DFT results

Task: estimate the DFT (LDA) result for antifluorite potassium selenide.
Answer: bulk modulus 21 GPa

Q: What does MACE-MPA-0 (machine-learned potential) give for LiMgH2 (#123)?
A: The shear modulus (Hill average) is 23.78 GPa, the Young's modulus (Hill average) is 57.36 GPa, the elastic constant C11 is 63.30 GPa, the elastic constant C12 is 24.47 GPa, the elastic constant C13 is 15.61 GPa and the elastic constant C33 is 56.54 GPa.

Task: estimate the r²SCAN+rVV10 result for L12 ScIn3.
Answer: bulk modulus 67 GPa

Task: estimate the PET-MAD-S 1.6 (machine-learned potential) result for Nb2Pb4C3Ge3 (#156) (remark: doubtful: it relaxed to a cell whose proportions differ from the given one's by over 8%; without LO-TO splitting).
Answer: highest zone-center phonon 699 cm-1

Q: What does DFT-PBE give for ScRu3C (#221)?
A: The lowest optical phonon at the zone centre (negative if imaginary) is 123.4 cm⁻¹.

Task: estimate the PBE0@PBE result for InAl2Sb3 (#156).
Answer: calculated smallest direct gap 2.172 eV

Task: estimate the r²SCAN+D4 result for Hg6S2Se3Te (#156).
Answer: volume 29.1 Å³/atom

Q: What does DFT (LDA) give for MgZnCu (#74) ([100] axis strained by +3.6%, remaining dimensions unchanged)?
A: The mean distance to the nearest neighbour is 2.599 Å, the shortest distance from Mg to its first shell of neighbours is 2.840 Å and the longest distance from Mg to its first shell of neighbours is 3.065 Å.

Task: estimate the vdW-DF-cx result for Bi2FeAlO6 (#146) ((0001) biaxial strain, ε = +3%) (remark: not the ground state).
Answer: largest spin moment on one atom 3.945 μB

Task: estimate the AM05 result for HfZrSe4 (#166) (remark: doubtful: it includes the strain energy of another functional's geometry).
Answer: formation energy -1.03 eV/atom

Task: estimate the DFT (LDA) result for Ca2MgPdZn (#44).
Answer: calculated band gap 0.00 eV

Q: What does DFT-PBE give for Mg2ZnO3 (#164) (+3% uniaxial deformation along [0001])?
A: The mean transverse strain is -0.539 %.